ωB97X-D3(BJ) run on gaseous MoF4Cl, name: chlorotetrafluoromolybdenum finished: largest F-Mo-F angle = 177 degrees
r2SCAN+rVV10 run on (110) surface of silicon with every outermost atom terminated by a single fluorine atom, etch step (*Si)(*SiF)2SiF + MeOH(g) → (*Si)(*SiF)2Si(OCH3) + HF(g) (MeOH replacing F), A_cell = 1.25 nm² (remark: its k-points omit Γ, so the gap may be too wide) finished: lowest unoccupied level of the slab (after the step, with any gaseous product gone, relative to vacuum) = -4.55 eV
r2SCAN+rVV10 on rescaled r2SCAN geometries run on Cu [Fm-3m], N_i migration (remark: the same calculation in r2SCAN missed its lab check on diffusivities) finished: migration barrier for diffusion in three dimensions (without zero-point energy) = 1.13 eV, migration barrier for diffusion in three dimensions (with zero-point energy from r2SCAN) = 1.10 eV
transition-state theory on optB88-vdW//r2SCAN+rVV10 run on pristine C54-TiSi2(001), 3-hexyne adsorbed, in-plane cell area 1.57 nm² (remark: not checked against measurements; the adsorbed molecule has a nearly broken bond; the slab has a lower form) finished: Arrhenius activation energy of molecular desorption (250 °C) = 2.71 eV, log10 of the rate constant of molecular desorption in s⁻¹ (150 °C) = -12.3, log10 of the rate constant of molecular desorption in s⁻¹ (250 °C) = -6.1, log10 of the rate constant of molecular desorption in s⁻¹ (350 °C) = -2.0, log10 of the rate constant of molecular desorption in s⁻¹ (450 °C) = 1.0
r2SCAN+rVV10 run on tetragonal (P42/nmc) phase of HfO2 doped with Be on 6.25% of cation sites, with 3.12% of the O sites vacant for charge compensation, no applied stress, one SQS realization with cell contents Hf30Be2O62 (remark: the tetragonal cell is distorted, and is tetragonal only on average) finished: effective coordination number of Be = 3.4, mean bond length of Be = 1.611 Å, effective coordination number of Hf = 6.5, mean bond length of Hf = 2.126 Å, effective coordination number of O = 3.1, mean bond length of O = 2.078 Å
r2SCAN+rVV10 run on metal-ferroelectric-metal stack of (001)-oriented Pca2_1 Hf0.5Zr0.5O2 and Mo(001) electrodes at zero bias, single-domain cation-ordered film of 8 cation layers, sharp interfaces, bcc Mo electrodes strained to the film lattice, P relative to cubic fluorite (remark: not checked against measurements; the electrode is strained by up to 5.6%) finished: out-of-plane polarization in the film's middle as a share of the bulk's = 108 %
r2SCAN+rVV10 run on Ca-Si co-doped wurtzite Al0.75Sc0.25N with 2.08% Ca and 2.08% Si on the cation sites, no applied stress, one SQS realization with cell contents Al34Sc12SiCaN48 finished: static permittivity perpendicular to c (at fixed strain) = 9.18, static permittivity along c (at fixed strain) = 12.03
B2GP-PLYP-D3(BJ)//ωB97X-D3(BJ) run on gas-phase dissociation Ir(Me-amd)(CO)2 → Ir(CO)2 + Me-amd, Me-amd: N,N'-dimethylacetamidinato (remark: not checked against measurements) finished: bond dissociation energy at 0 K = 4.67 eV
r2SCAN+rVV10 on rescaled r2SCAN geometries run on Al2 Pt1 [Fm-3m], Cl bound to the Al vacancy, Cl coordinated by 4 Pt and 6 Al, vacancy formation energy included, Cl from HCl releasing H2, removed Al referenced to elemental Al (remark: not checked against measurements) finished: solution energy (without zero-point energy) = 3.02 eV, solution energy (with zero-point energy from r2SCAN) = 2.99 eV
r2SCAN ΔSCF on r2SCAN+rVV10 geometries run on hydroxylated α-cristobalite SiO2(101) (single silanols, 4.9 OH/nm²), surface Si atom (bonded to 3 O, and to S of the adsorbate; 1.4 Å below the adsorbate-free surface's top heavy atom) beside reacted atomic S (turned into HOS (with OH from the slab, on Si)), 0.61 nm⁻² coverage (remark: its lab check passed, but had no case like this; other products may be lower) finished: core-level Si 2p3/2 binding energy (from the vacuum level of the adsorbate-free surface, calibrated to one measured line) = 108.27 eV, core-level Si 2p3/2 binding-energy shift (relative to the substrate's own line) = -0.37 eV, initial-state part of the Si 2p3/2 shift (relative to the substrate's own line) = -0.01 eV, final-state (screening) part of the Si 2p3/2 shift (relative to the substrate's own line) = -0.36 eV
LAK run on O interstitial in a Ti3AlC(001)/amorphous HfO2/Ti3AlC(001) stack, at a depth of 4.0 Å into the electrode from interface 1, 7.2×10¹³ cm⁻² (remark: one site in one model; not checked against measurements) finished: formation energy at the electrode's Fermi level (against O2 molecules) = -4.06 eV
HISS run on interstitial hydrogen in amorphous gallium zinc oxide (Ga:Zn = 1:5), 150-atom model no. 2, EF = E_CBM, chemical potential from ½H2 (remark: a learned potential made the glass; the activation energy is too high, to judge by measurements) finished: lowest formation energy plus long-range migration barrier (charge +1) = 0.83 eV
r²SCAN run on α-Si3N4, lithium interstitial (Li_i) (remark: this charge state isn't settled; may be far off, from a poor partition) finished: Bader charge of the Li atom (defect charge -1) = 0.90 e
PBE0-D3(BJ)/SMD//B3LYP-D4 run on wet-etch step in which NH3 in water breaks the Ga-N bond of the GaN cluster model Ga(OH)2(H2O)-NHGa(OH)2(H2O), 3 additional explicit H₂O, etchant at 1 mol L⁻¹, path starting with binding of the new group at the metal center (remark: this method missed its lab check; the change with temperature is unreliable; the metal has fewer neighbors than in many solids, so may react far more easily than its film; the metal may hold too few waters; ωB97M-V's barriers on metals are below measured ones; forms with a further bridge, which can be much lower, were left out) finished: log10 of the Eyring rate per bond in s⁻¹ (80 °C, 1 mol/L of etchant) = 3.5
r²SCAN run on B2 Zr1 [P6/mmm], AlB2-type, (11-22)[-1-123] shear, other stress components relaxed finished: strain normal to the plane (at 42% shear strain) = 10.9 %
harmonic transition-state theory on RPBE//rev-vdW-DF2 run on elementary step CHC(C)O* → CCO* + CH* on Rh(211) at an O precoverage of 16.9 nm⁻², slab cell with a surface area of 1.07 nm² (remark: the surface itself rearranges; an adsorbed state may be short-lived; the layer rearranges into a lower form than its reference; the layer has a lower arrangement that the search missed; the layer rearranges into a higher form than its reference, and a lower one may exist; may include a further rebuilding of the surface; the layer is metastable) finished: log10 of the backward rate constant in s⁻¹ (300 °C, per site at unit coverages) = -1.8